Computed values

TaW2MoN4 in P3m1, (11-20) surface, 5.7 Å film / r²SCAN / density of states within about 0.2 eV of the Fermi level 0.724 states/eV per atom
Al₃NiPtTi in Amm2, #38 / WC / density of states within about 0.2 eV of the Fermi level 0.512 states/eV per atom
AlGa₂InP₄ in Pm, #6 / PET-OMAD-S (machine-learned potential) / formation energy -0.4 eV per atom
BeGePAs in R3m, #160 / PBEsol / lattice constant a 3.745 Å / lattice constant c 18.14 Å
WIrO4 in P-421m, (100) surface, 9.2 Å film / PBE / computed smallest direct gap 0.293 eV
spinel Cr₂CdS₄, Cr_Cd[0] defect, 28-atom cell / r²SCAN / mean outward shift of the defect site's first shell of neighbours -0.108 Å / largest shift of a host atom 0.135 Å
B3 BeTe, (1 1 0) face, 9.9 Å film / HSE06 / electron affinity 3.5 eV
VTaIn₂O₈ in Amm2, #38 / revPBE / computed band gap 3.0 eV
NbLiO₃, slab model of the (0001) surface, about 9 Å thick, with H for the outermost Li / PBE / ionization energy 7.9 eV
wurtzite AlAs in P6₃mc, #186, Oᵢ[0] defect, 36-atom cell, Al-rich / PBEsol / formation energy -1.7 eV
PdZn in R-3m, neutral Zn-on-Pd antisite, 32-atom cell / LDA / mean outward shift of the defect site's first shell of neighbours -0.016 Å / largest shift of a host atom 0.063 Å
TiVC2 in P4/mmm, neutral Ti vacancy, 32-atom cell / PBEsol / density of states within about 0.4 eV of the Fermi level 0.384 states/eV per atom
CsCl-type PdLi, Pt_Pd defect, 1 in 16 / PBEsol / density of states within about 0.4 eV of the Fermi level 0.339 states/eV per atom
HfSTe in P3m1, #156 / PBEsol / density of states within about 0.4 eV of the Fermi level 0.216 states/eV per atom
Si2GeSn in P-4m2, Mg substituting for Sn, under +2% of biaxial strain in the (001) plane, 12.5% Mg / PBE0 (remark: doubtful) / net spin moment of the cell 0.249 μB / largest spin moment on one atom 0.012 μB
PdPtSi₂ in P2₁/m, #11 / PBE / density of states within about 0.2 eV of the Fermi level 0.250 states/eV per atom
MoVS4 in P-6m2 / LDA / density of states within about 0.4 eV of the Fermi level 0.402 states/eV per atom / largest spin moment on one atom 0.001 μB / spin polarisation near the Fermi level -8.89 %
HgCaF₄ in Cmmm, #65, (1 0 0) face, 10.9 Å film / PBEsol / mean distance to the nearest neighbour 2.235 Å / distance between the film's outermost nuclei 9.888 Å / shortest distance between two atoms 2.160 Å
Ge₅Si₂C in P3m1, #156 / r²SCAN / computed band gap 0.0 eV
Ag₂AuTi in P4/mmm, #123, (1 1 0) face, 9.5 Å film / PBEsol / work function 4.5 eV
FeSe in P4/nmm, #129, 2D slab, 1 layer / LDA (remark: doubtful) / density of states within about 0.2 eV of the Fermi level 0.717 states/eV per atom
AlInSSe, 2D slab / r²SCAN (remark: doubtful) / electron affinity 3.4 eV
Mo4S5SeTe2 in P3m1 / PBE+D3(BJ) / lattice constant a 3.250 Å / lattice constant c 25.10 Å
YBiO₂Te in I4mm, #107 / LDA / lattice constant a 3.888 Å / lattice constant c 12.33 Å